{"compound": "MgZnGeS4", "space_group": "I-4", "system": "uniaxially strained by -2.4% along [110]", "method": "PET-OMat-S+D3(BJ) (machine-learned potential)", "strain-induced change in total energy [meV atom⁻¹]": 2.622, "tension-positive uniaxial stress [GPa]": -1.669}
{"compound": "BaAl2S4", "space_group": "I422", "method": "SG4", "elastic constant C33 [GPa]": 107.3, "elastic constant C44 [GPa]": 21.39, "VRH Poisson's ratio": 0.254, "v_L (polycrystal) [km s⁻¹]": 4.530, "transverse sound velocity v_t of the polycrystalline aggregate [km s⁻¹]": 2.603, "θ_D from the mean sound velocity [K]": 296.1}
{"compound": "Ca2BiNbO6", "space_group": "R-3", "method": "DFT-PBEsol", "remark": "doubtful: two programs disagree under PBEsol", "low-frequency dielectric constant": 148}
{"compound": "TiCrNiAl", "space_group": "F-43m", "method": "r2SCAN+rVV10", "magnetic moment [μB/atom]": 1.3}